DFT results

ordered CuBr0.25Cl0.75 (P-43m) by PBE+SOC => directional harmonic mean hole mass ⟨1/mh*⟩⁻¹ 0.802 m_e, polycrystalline shear modulus in the Voigt-Reuss-Hill approximation 11.40 GPa, Young's modulus (Voigt–Reuss–Hill average) 31.66 GPa, highest Γ-point phonon frequency of the simulation cell 219.2 cm-1, energy of mixing ΔE_mix (reference states: CuCl and CuBr, both in space group F-43m) 2.782 meV atom⁻¹, Hill-averaged Poisson ratio 0.388
InGaS3 (R3c) by r²SCAN => directional harmonic mean hole mass ⟨1/mh*⟩⁻¹ 0.655 m_e, polycrystalline shear modulus in the Voigt-Reuss-Hill approximation 22.26 GPa, Young's modulus (Voigt–Reuss–Hill average) 61.16 GPa, highest Γ-point phonon frequency of the simulation cell 355.3 cm-1, energy of mixing ΔE_mix (reference states: In2S3 and Ga2S3, both in space group R-3c) 18.38 meV atom⁻¹, Hill-averaged Poisson ratio 0.374
monoclinic silver orthovanadate by PBE => directional harmonic mean hole mass ⟨1/mh*⟩⁻¹ 1.131 m_e
ordered Hf0.75Zr0.25S2 (P-3m1) by WC => directional harmonic mean hole mass ⟨1/mh*⟩⁻¹ 0.621 m_e
Al8AsPSb6 (Amm2) by r²SCAN (remark: doubtful) => directional harmonic mean hole mass ⟨1/mh*⟩⁻¹ 0.338 m_e
ScGaGeSiO7 (P1) by rSCAN => directional harmonic mean hole mass ⟨1/mh*⟩⁻¹ 2.976 m_e
AlIn3BP5 (Cm) by r²SCAN => directional harmonic mean hole mass ⟨1/mh*⟩⁻¹ 0.235 m_e
ordered GaTe0.5Se0.5 (P3m1) by r²SCAN => directional harmonic mean hole mass ⟨1/mh*⟩⁻¹ 0.195 m_e
Cd3SeS2 (Imm2) by r²SCAN => directional harmonic mean hole mass ⟨1/mh*⟩⁻¹ 0.325 m_e, highest Γ-point phonon frequency of the simulation cell 283.4 cm-1, energy of mixing ΔE_mix (reference states: CdSe and CdS, both in space group F-43m) 3.186 meV atom⁻¹
Sn3PtSe8 (C2/m) by rev-vdW-DF2 => directional harmonic mean hole mass ⟨1/mh*⟩⁻¹ 0.300 m_e
Ga2AlNP2 (Cm) by PBE => directional harmonic mean hole mass ⟨1/mh*⟩⁻¹ 0.502 m_e, polycrystalline shear modulus in the Voigt-Reuss-Hill approximation 59.08 GPa, Young's modulus (Voigt–Reuss–Hill average) 147.2 GPa, Hill-averaged Poisson ratio 0.246, empirical Vickers hardness estimate 8.921 GPa
Al4Sb3P (P-43m) by r²SCAN => directional harmonic mean hole mass ⟨1/mh*⟩⁻¹ 0.225 m_e, highest Γ-point phonon frequency of the simulation cell 363.9 cm-1, energy of mixing ΔE_mix (reference states: AlSb and AlP, both in space group F-43m) 54.36 meV atom⁻¹